Simulation summary

Within SevenNet-0 (machine-learned potential), W2Ru7Pt in P3m1 is found to have a lowest ω_opt(Γ) (< 0 if imaginary) of 21.67 cm-1.

CrAlF6 in Fm-3m (lattice fixed to that of MoAlF6) was studied in HSE06, where its net spin moment equals 0.38 μ_B/atom.

Within PBEsol, MnRhTe in F-43m is found to have a single-crystal elastic constant C12 of 114.5 GPa, a single-crystal elastic constant C44 of 34.26 GPa, a maximum atom-resolved spin moment of 3.724 μ_B, a Poisson's ratio (Hill) of 0.398, a longitudinal acoustic velocity (polycrystalline average) of 4.417 km/s and a S-wave velocity of the polycrystalline material of 1.819 km/s.

TiSnTaS6 in P3m1 (-0.5% [11-20] uniaxial strain) was studied in HSE06+D3(BJ), where its mean atomic volume equals 19.2 A^3/atom.

Within r2SCAN+D3(BJ), Sr2ZrIrO6 in C2/m is found to have a ΔEf of -2.77 eV atom⁻¹.

Ag2HgSiS3Se in Cm was studied in M11, where its calculated E_gap equals 5.85 eV.

Within PBEsol+DMFT, CrCo2PdN in P4/mmm (+2.4% uniaxial strain along [001], other dimensions held) is found to have a max. long-lived d moment (PM state) of 3.436 μ_B and a largest instantaneous d-shell moment m_inst of 3.688 μ_B.

Within HSE06+D3(BJ), Mo2NbSnS8 in Amm2 is found to have a density of electronic states g(E) within roughly 0.4 eV on either side of the Fermi level of 0.268 states/eV per atom.

Within PBEsol, lithium gallium sulfide in Amm2 is found to have an energy relative to the ordered I-42d structure of 130.7 meV/atom.

Within TASK, mercuric selenide in P3221 (+1.6% [1-100] uniaxial strain) is found to have a directional harmonic mean hole mass ⟨1/mh*⟩⁻¹ of 1.306 m_e. As measured, unstrained HgSe (zinc blende, F-43m) has a hole mass of 0.78 m_e (single value).

TiTa2Mo in F-43m was studied in EAM (force field), where its lowest ω_opt(Γ) (< 0 if imaginary) equals 138.5 cm-1.

Ti3TaIn2C2 in P3m1 was studied in PBEsol, where its K0 equals 152 GPa.

Sc2In2Al3N7 in Cm was studied in r²SCAN, where its mean atomic volume equals 10.6 A^3/atom.

ordered AlAs0.8Sb0.2 in I-4 (+2.25% [001] uniaxial strain, lateral dimensions fixed) was studied in PBEsol, where its directional harmonic mean hole mass ⟨1/mh*⟩⁻¹ equals 0.214 m_e, its strain energy Es equals 3.712 meV/atom and its applied uniaxial stress (σ > 0 for tension) equals 2.238 GPa.

In2AlN2As in P3m1 ((0001)-plane biaxial strain: -1%) was studied in GAM, where its average of the two in-plane principal stresses (tension taken as positive) equals -1.590 GPa.

Within r²SCAN, KBiZr2O6 in R3 is found to have a calculated direct band gap of 3.967 eV.